{"formula": "Mg₃₅Mn₄GeO₄₀", "sg": "Cm", "xc": "r²SCAN+U", "remark": "or more", "heaviest principal electron mass [m₀]": 50, "maximum eigenvalue of the hole effective-mass tensor [m₀]": 50}
{"formula": "ordered Hg₀.₇₅Cd₀.₂₅O", "sg": "C2", "xc": "r²SCAN+rVV10", "bulk modulus B0 [GPa]": 57}
{"formula": "Mn₈Si", "sg": "Fmm2", "xc": "r2SCAN", "heat of formation [eV atom⁻¹]": -0.07}
{"formula": "TiNbTe4", "sg": "C2/m", "case": "no spin", "xc": "r²SCAN+D4", "ρ_calc [g/cm3]": 6.53, "density of states at the Fermi energy [per eV per atom]": 0.382}
{"formula": "Sc₁₈Hf₄Zn₄₁", "sg": "P3", "case": "neutral hafnium-site vacancy", "xc": "r2SCAN", "total magnetic moment change ΔM upon vacancy formation [μ_B]": 0.00}
{"formula": "Nb₂TeSe₃I₄", "sg": "P-1", "xc": "r²SCAN+rVV10", "formation energy ΔEcp relative to the most competing phases [meV atom⁻¹]": 19}
{"formula": "AgInSnSe₂S₂", "sg": "Imma", "xc": "r2SCAN", "heat of formation [eV atom⁻¹]": -0.52}
{"formula": "SrHgTe2", "sg": "I4/mcm", "xc": "HSE06", "computed E_gap [eV]": 1.21}